We ran transition-state theory on optB88-vdW//r2SCAN+rVV10 on the reaction [C4H9S]* + HfCl4 → Cl* + [C4H9S]HfCl3 at a full inhibitor layer of butanethiol (bound by BuSH → C4H9S* + ½ H2; 5.6 per nm²) on TiN(100) (clean surface) (10 Pa gas pressure, 1.78 nm² cell) (remark: not checked against measurements; from a constrained structure, not a true saddle; the reference layer relaxed to a lower form; the top may be a constrained point on the way into the layer; with estimated vibrations) and found that its log10 k_fwd (k_fwd in s⁻¹, adsorbed reactant) at 250 °C is -14.7.
We ran BEEF-vdW on rev-vdW-DF2 geometries on an ordered monolayer of the aminosilane C22H49NSi (O-H* + R-SiMe2(NMe2) → O-SiMe2R* + HNMe2, R = octadecyl) on 4H-SiC(0001), with one OH on each top Si atom (molecules packed at 2.44 per nm², 1 to a cell) (remark: not checked against measurements; on the hexagonally stacked one of this polytype's two terraces) and found that its per-molecule reaction energy ΔE_r (from the uncoated surface and gaseous reactant, ΔE_r < 0 favorable) is -0.90 eV.
When Te_Se in free-standing monolayer GaSe is calculated with HSE06 (remark: the defect holds the carrier little better than the perfect sheet does; such values missed their lab check), the charge-state transition level (1+/0) referenced to the VBM is -0.27 eV, the charge-state transition level (1+/0) under the CBM is 3.12 eV and the (+1/0) transition level referenced to vacuum is -6.58 eV.
When a gain peak (mostly the Si-H stretch of SiH bonded to Ge and two Si) in the infrared difference spectrum (after less before, reacting groups only, field normal to the surface, 20 cm-1 line width) of the step SiH3CH3(g) → SiH2CH3* + H* (at the two atoms of one dimer (bare Si and bare Ge)) on clean Si(001)-(2×1) surface (2.4 nm² surface cell) is calculated with r2SCAN+rVV10 (remark: the product may have lower forms), the harmonic wavenumber is 2159 cm-1.
When the gas-phase dissociation ZnEt(OtBu) → Zn(OtBu) + C2H5 is calculated with B2GP-PLYP-D3(BJ)//ωB97X-D3(BJ) (remark: not checked against measurements), the bond dissociation energy (BDE) at 0 K is 2.91 eV.
When an O atom (bonded to 1 Ga and 3 Zn; 3.27 Å from the defect) at an O vacancy holding two H (charge 0; as two H on metals; the missing O was bonded to 2 Ga and 1 Zn; nearest metals Ga at 1.7 Å, Zn at 1.9 Å, Ga at 2.9 Å, Zn at 3.4 Å and Zn at 3.6 Å) in amorphous ternary oxide containing gallium and zinc in a mole ratio of 1 to 5 is calculated with r2SCAN (remark: not checked against measurements; a learned potential made the glass; includes a lasting rearrangement of the glass; with the core hole its sign may differ), the initial-state chemical shift of the O 1s binding energy from its mean in the defect-free film is 0.52 eV and the initial-state ΔBE(O 1s) vs. the same atom without the defect is 0.07 eV.
We ran r2SCAN+rVV10 on graphene with an adsorbed Ag_5 cluster (before reaction with the surface) (remark: this method missed its lab check; the program warned about an electronic state) and found that its energy of the heaped or upright form less the flat-lying form is 0.06 eV.
When the Mg–vacancy complex (MgHf–VO) in ordered Hf0.5Zr0.5O2 (Pc) (polar orthorhombic phase, Hf and Zr in alternate (001) planes, charge -2, on the O site with 2 Hf at 2.13 to 2.25 Å and 2 Zr at 2.13 to 2.26 Å, atom: Mg with 6 O at 2.05 to 2.22 Å, part of the defect) is calculated with r2SCAN ΔSCF (remark: such values missed their lab check, which had only other elements; the frozen core may make Mg's shifts 10 to 20% too large), the ΔE_B(Mg 2p) relative to Mg_Hf (q = -2) is -0.30 eV, the initial-state Mg 2p binding-energy shift with respect to the Mg_Hf defect with charge -2 is -0.19 eV and the core-hole screening contribution to the Mg 2p binding-energy shift with respect to substitutional Mg_Hf with charge -2 is -0.11 eV.
When the gas-phase dissociative electron attachment e⁻ + MoH2Cl2 → MoHCl2⁻ + H is calculated with r2SCAN-D4//ωB97X-D3(BJ) (remark: not checked against measurements), the reaction threshold energy from thermochemistry at 0 K is 0.23 eV.
When Al on Zr's site in monoclinic ZrO2 (P21/c) (charge -1, atom: Zr with 7 O at 2.06 to 2.31 Å, 3.6 Å from the defect) is calculated with r2SCAN, the ground-state Bader charge of Zr is 2.65 e and the Zr Bader charge variation ΔQ with respect to the perfect lattice is -0.01 e.
We ran PBEsol ΔSCF on r2SCAN+rVV10 geometries on a surface O atom (bonded to H and Si, and to Hf of the adsorbate; level with the adsorbate-free surface's top heavy atom) beside the adsorbed product of the step O-Hf(NEtMe)3* + H2O2 → O-Hf(NEtMe)2(OOH)* + HNEtMe (earlier: Hf(NEtMe)4 binds at O-H and loses NEtMe as HNEtMe) on α-cristobalite SiO2(101) with 4.9 single silanols per nm² (coverage 0.61 per nm²) (remark: its lab check passed, but had no case like this; the product may have lower forms) and found that its E_B(O 1s) (adsorbate-free surface E_vac = 0, calibrated to one experimental line) is 539.00 eV and its binding energy offset of the oxygen 1s photoemission peak from the substrate's own peak is 1.05 eV.
When an H atom (neighbours Ga at 1.55 Å (which has 3 O); nearest O at 2.68 and 2.81 Å) at an O vacancy holding one H (charge +1; as H on metal; the missing O was bonded to 3 In and 1 Ga; nearest metals Ga at 1.9 Å, In at 2.5 Å, In at 2.5 Å, In at 2.6 Å and Ga at 3.3 Å) in InGaZnO4 in a low-density amorphous state at 5.53 g/cm³ is calculated with LAK on r2SCAN geometries (remark: such values missed their lab check, which had only other elements; a learned potential made the glass), the ²H quadrupolar coupling constant (C_Q) is 0.086 MHz and the η (EFG) is 0.06.
When gaseous Mo(N(CH3)2)4 (10 Pa in 100 Pa of N2) is calculated with unimolecular rate theory on ωB97M-V//PBE0-D3(BJ) (remark: this method missed its lab check on main-group rates), the log10 of the upper limit to the total single-step unimolecular decomposition rate in s⁻¹ at 100 °C is -5.4, the log10 of the upper limit to the total single-step unimolecular decomposition rate in s⁻¹ at 200 °C is -1.0, the log10 of the upper limit to the total single-step unimolecular decomposition rate in s⁻¹ at 300 °C is 2.5, the log10 of the upper limit to the total single-step unimolecular decomposition rate in s⁻¹ at 400 °C is 5.1 and the T(k_tot,upper = 0.01 s⁻¹) for one-step unimolecular decomposition is 175 °C.
When the dissociation of an isolated CoOCl2 molecule into CoOCl and Cl⁻ upon capture of a free electron is calculated with B2GP-PLYP-D3(BJ)//ωB97X-D3(BJ) (remark: not checked against measurements; the double hybrid and the other functionals disagree), the reaction threshold energy from thermochemistry at 0 K is -2.71 eV.
When Nb at the Σ5 (310)[001] symmetric tilt grain boundary in bcc Mo (one solute atom per 0.78 nm²) is calculated with RPBE (remark: the same calculation in r2SCAN missed its lab check), the segregation energy at the most stable site, relative to a substitutional site in bulk Mo (negative = favorable segregation) is -0.07 eV.
We ran HSE06 on Be on Al's site in wurtzite AlN (P63mc) (in its lowest form at each charge) (remark: not checked against measurements) and found that its ΔE^f (q = -1, E_F = E_v, hydrostatic, ΔV/V_0 = -1.5%) is -83 meV, its ΔE^f (q = -1, E_F = E_v, hydrostatic, ΔV/V_0 = +1.5%) is 76 meV, its formation enthalpy change of the defect in charge state -1 with -2% equibiaxial strain in the (001) plane, Fermi energy at the valence-band edge is 4 meV, its formation enthalpy change of the defect in charge state -1 with +2% equibiaxial strain in the (001) plane, Fermi energy at the valence-band edge is -57 meV, its ΔE_f (q = -1, E_F = E_VBM) at -1% strain under uniaxial stress along [100] is 8 meV and its ΔE_f (q = -1, E_F = E_VBM) at +1% strain under uniaxial stress along [100] is -10 meV.
We ran LDA on ZrO2, polar orthorhombic Pca21 structure, O sublattice 1.56% vacant with no charge compensation ((001) thin film biaxially strained by 0%, Zr32O63 simulation cell, single-domain state, x_1 along the long axis, x_3 along P measured from fluorite) (remark: not checked against measurements) and found that its C11 is 399 GPa, its C22 is 384 GPa, its C33 is 350 GPa, its C23 is 128 GPa, its C13 is 127 GPa and its C12 is 167 GPa.
When the dissociation of adsorbed CH3N into adsorbed CH2N and H on the Al/Rh-terminated RhAl(110) surface is calculated with harmonic transition-state theory on RPBE//rev-vdW-DF2, the log10 k_f(200 °C) in s⁻¹ is 2.8, the log10 k_f(300 °C) in s⁻¹ is 4.5, the log10 k_f(400 °C) in s⁻¹ is 5.7 and the log10 of the site-normalized backward rate constant in s⁻¹ at unit coverages, 300 °C is 5.6.
When the reaction Sc* + 3 F* + 3 CH4(g) → Sc vacancy + Sc(CH3)3(g) + 3 HF(g) at a top Sc atom (originally bonded to 6 F) on ScF3(100) at its sixfold site (1.62 nm² cell) is calculated with RPBE//r2SCAN+rVV10 (remark: r2SCAN+rVV10 missed its lab check on which materials etch; includes a rearrangement of the surface; the vacancy's form may be peculiar to r2SCAN+rVV10), the overall reaction energy per atom removed is 12.11 eV.
We ran r2SCAN+rVV10 on a free-standing HfO2 slab (parent phase: antipolar orthorhombic Pbca, orientation: (010), cation layers: 6) (Miller indices referred to a 10.0 × 5.2 × 5.0 Å cell, 5 H2O adsorbed per 50 Å² surface cell on each side) (remark: not checked against measurements) and found that its layer-averaged bond length for cation layer 1 (layer 1 outermost, both faces averaged) is 2.129 Å, its layer-averaged bond length for cation layer 2 (layer 1 outermost, both faces averaged) is 2.133 Å and its layer-averaged bond length for cation layer 3 (layer 1 outermost, both faces averaged) is 2.133 Å.
When an O vacancy (charge +1; the missing O was bonded to 4 In; nearest metals In at 2.1 Å, In at 2.2 Å, In at 2.3 Å, In at 2.7 Å and Ga at 3.6 Å) in amorphous In-Ga oxide (In:Ga = 2:1) is calculated with HSE06 (remark: not checked against measurements; a learned potential made the glass), the relative energy referenced to the average of the two adjacent charge states (if positive, not stable at any Fermi level) is 0.67 eV.
We ran PBEsol + SOC + Landauer transport on the bcc Mo(110) / CsCl-type OsAl(110) junction (listed from the bottom up, matched at 4:2 surface cells, strained by up to 2.6%, close-packed rows parallel) (remark: the same calculation in r2SCAN missed its lab check on sharp joins of pure metals; an idealized interface) and found that its RA is 2.71 fΩ m², its average electron reflection coefficient, incident from the bottom Mo is 77.3 %, its average reflection probability of electrons arriving from the overlying OsAl is 75.9 % and its area-normalized Landauer conductance is 0.2832 ×10¹⁵ S/m².
We ran HSE06+rVV10 on r2SCAN+rVV10 geometries on one Ni atom on free-standing pristine monolayer 1T-PtS2 (remark: the same calculation in r2SCAN+rVV10 missed its lab check; may not be converged) and found that its ΔE_TS for atom permeation, referenced to the gas-phase atom is 0.07 eV.
When O in place of one Si atom in the top plane of the Ni/Si-terminated NiSi(111) surface (axes b < a < c, O relaxes off the site) is calculated with BEEF-vdW on rescaled rev-vdW-DF2 geometries (remark: the same calculation in rev-vdW-DF2 missed its lab check on pure metals; reference state: a whole plane shifted sideways, so it may depend on the slab's size), the segregation energy ΔE_seg referenced to a like site 4.9 Å beneath the surface (negative values favour this site) is -2.61 eV.